First-principles data

[HSE] Lu6MgSnO12 (R-3): magnetic moment = 0.00 μ_B/atom
[r²SCAN+U+rVV10] CuCoGeO4 (Imma): magnetic moment = 0.00 μ_B/atom
[r²SCAN+U] AlMoO₃ (P6₃/mmc): ΔHf = -2.65 eV per atom
[r²SCAN+rVV10] Sc₂MnAlBi (P2/m): crystal density = 5.78 g/cc, E_hull (compound itself excluded from the hull) = 167 meV/atom, cohesive energy (E_coh) = 4.06 eV per atom, DOS at EF = 0.51 per eV per atom
[r²SCAN] 3C-SiC (F-43m), (331) surface (remark: may be polar): surface energy γ = 3.73 J m⁻² [experiment: SiC (phase not stated): mean surface energy = 2.8 J/m² (ceramic)]
[HSEsol] Na2W4O13 (P-1): magnetic moment = 0.00 μ_B/atom
[r²SCAN+rVV10] CuHgPCl (P-1): mean atomic volume = 20.4 Å3/atom
[HSE06+D3] Sc(AsF6)F2 (P-1): mean atomic volume = 13.8 Å3/atom
[r²SCAN] La₅PtGa₃P (Imm2): bulk modulus K = 62 GPa
[r²SCAN] (010) LiTa₃Ir₃AlSn₂ surface (Imm2): surface energy γ = 2.06 J m⁻²
[AFQMC on cohesion (with the RPA's size correction)] K₂ScIO₆ (Fm-3m): atomisation energy per atom calculated with AFQMC = 4.22 eV per atom, proportion of the cohesion energy arising from correlation effects = 51 %
[r²SCAN] Cu6In (Fm-3m): ΔHf = 0.19 eV per atom